Computed values

1. CdAuPr [No. 194]: DFT-PBE formation energy -0.63 eV atom⁻¹
2. NbSeTe [No. 187]: DFT-PBE (remark: doubtful: it includes the strain energy of another functional's geometry) formation energy -0.65 eV atom⁻¹
3. Bi₄S₃Te₃ [No. 10]: PBE+D3(BJ) formation energy -0.32 eV atom⁻¹
4. Zn₅S₃Se₂ [No. 160]: MACE-MPA-0 (machine-learned potential) formation energy -0.77 eV atom⁻¹
5. NbYCa₂O₆ [No. 9]: DFT (r2SCAN) formation energy -3.30 eV atom⁻¹
6. PbZrSi₃Ge₅ [No. 1]: DFT-PBEsol formation energy 0.12 eV atom⁻¹
7. NbTaC₂ [No. 166]: DFT-PBEsol formation energy -0.67 eV atom⁻¹
8. Sr2LuNbO6 [Amm2]: DFT (LDA) formation energy -3.46 eV atom⁻¹